DFT results

We ran PET-OMat-S (machine-learned potential) on N2 Nb1 V1 (space group P-6, #174) and found that its stiffness matrix element C44 is 197.4 GPa.
When C2 Ge2 Si3 Sn1 (space group Cm, #8) (+2% uniaxial strain along [100], other dimensions held) is calculated with DFT-PBE, the D(E) averaged from about 0.2 eV below to about 0.2 eV above E_F is 0.090 states/eV per atom, the ΔE vs. the undeformed cell is 4.720 meV/atom and the σ (uniaxial, tension positive) is 4.477 GPa.
We ran PET-MAD-S 1.6 (machine-learned potential) on Al1 Ga2 In1 O6 (space group R3, #146) (at 6 GPa) and found that its cell volume per atom is 10 A^3/atom.
When TiV2Si2C5 (space group R3m) is calculated with MACE-MPA-0 (machine-learned potential), the Hill shear modulus is 76.27 GPa, the modulus of elasticity (Hill average) is 202.6 GPa, the stiffness matrix element C11 is 327.8 GPa, the stiffness matrix element C12 is 143.3 GPa, the stiffness matrix element C13 is 149.4 GPa and the stiffness matrix element C33 is 245.7 GPa.